GAM run on YP5 [P21/m], (001) surface, 10.3 Å film finished: E_vac − E_F = 3.76 eV
GGA-PBEsol run on Fe6PtNi2 [C2/m], (001) slab, 10.5 Å thick layer finished: E_vac − E_F = 4.55 eV
HSE06 run on Pd5Au [C2/m], (010) slab, 4.1 Å thick layer finished: E_vac − E_F = 4.50 eV
optB88-vdW run on Mg2PdSn2, (101) thin film, thickness ≈ 9 Å, indices referred to the ordered cell finished: E_vac − E_F = 3.94 eV
GGA-PBEsol run on ZrTi2Pt3Si3 [P3m1], (11-20) slab, 6.3 Å thick layer finished: E_vac − E_F = 4.13 eV
r²SCAN run on CTa2, (11-20) thin film, roughly 8 Å in thickness, outermost Ta sites occupied by Sc finished: E_vac − E_F = 2.92 eV
PBEsol+SOC run on NpH2 [Fm-3m], (111) surface, 8.9 Å film (remark: not the ground state) finished: E_vac − E_F = 3.30 eV
MS0 run on Rh5Pt [P4/mmm], (110) slab, 3.8 Å thick layer finished: E_vac − E_F = 5.46 eV
HSEsol run on SrAuCuGe2 [I-4m2], (100) surface, 10.9 Å film finished: E_vac − E_F = 4.02 eV
TASK run on SbSe2, Si substituting for Sb in a sheet, 1 in 12 finished: E_vac − E_F = 5.29 eV
HISS run on CrIrNi, (010) thin film, ~8 Å thick, indexed on the ordered crystal's axes, outermost Cr replaced by V finished: E_vac − E_F = 5.15 eV
GGA-PBEsol run on Mo2Rh2Pt5 [C2/m], (001) surface, 15.6 Å film finished: E_vac − E_F = 5.14 eV
r2SCAN+SOC run on CaTaGe [P4/nmm], (101) surface, 7.2 Å film finished: E_vac − E_F = 2.34 eV
TM run on AuSn2Sb [R-3m], (11-20) slab, 8.4 Å thick layer finished: E_vac − E_F = 4.39 eV
HSE06 run on AgCu4 [P4/nmm], (100) surface, 10.8 Å film finished: E_vac − E_F = 4.24 eV
r2SCAN+SOC run on Sn2Si5C [Cm], (010) surface, 9.6 Å film finished: E_vac − E_F = 4.88 eV